compound & symmetry & case & theory & remark & result & measured \\
\hline
In4Sn3O12 & P1 & Hg substituting for In (site 3 of 4), 1 in 8 & DFT-LDA & doubtful & computed widest gap near the Fermi level 0.334 eV & In4Sn3O12 (R-3): optical gap = 3.5 eV (rough estimate from transmission spectrum, degenerate n-type sputtered film, optical transmission) \\
trigonal Sn$_{3}$Br$_{2}$I$_{4}$ & P$\bar{3}$m1 & - & DD-r²SCANH & - & computed widest gap near the Fermi level 2.709 eV; computed gap between filled and empty levels 2.709 eV & - \\
rhombohedral Cd$_{2}$Zn$_{2}$S$_{3}$Se & R3m & substitutional Au on the Cd site (site 1 of 4), on 1 of 12 sublattice sites & r²SCAN+D3(BJ)-ATM & doubtful: the moment doesn't fit the electron count, so bands are partly filled on this k-mesh & computed widest gap near the Fermi level 0.999 eV; computed gap between filled and empty levels 0.000 eV & - \\
PbGe$_{2}$Br$_{6}$ & - & neutral Br vacancy (next to 2 Ge and 1 Pb) in a sheet, 27-atom simulation cell & HSE06 hybrid DFT & - & computed widest gap near the Fermi level 1.663 eV; largest spin moment on one atom 0.150 μB & - \\
MgSnPAs & I212121 & - & HSE06 hybrid DFT & - & computed widest gap near the Fermi level 1.663 eV; computed gap between filled and empty levels 1.663 eV & - \\
orthorhombic PbTi$_{2}$SnO$_{6}$ & Amm2 & neutral Sn self-interstitial, 30-atom simulation cell & HSE06 hybrid DFT & - & computed widest gap near the Fermi level 0.842 eV; computed gap between filled and empty levels 0.802 eV & - \\
4H-ZnS & - & substitutional Sn on the Zn site (site 1 of 2), 25% Sn-doped & HSE06 hybrid DFT & - & computed widest gap near the Fermi level 1.163 eV; computed gap between filled and empty levels 1.163 eV & undoped ZnS (4H, P63mc): band gap = 3.85 eV \\
Ga5NPAs3 & Imm2 & S substituting for N, 1 in 5 & r²SCAN+D3(BJ) & - & computed widest gap near the Fermi level 0.637 eV; computed gap between filled and empty levels 0.000 eV & - \\